AuHgPb₈ intermetallic in C222, (010) plane strained biaxially by -3% by GGA-PBE → average in-plane stress (tensile positive) -1.483 GPa
PbSnO2, sheet by WC (remark: doubtful) → ionization potential 5.7 eV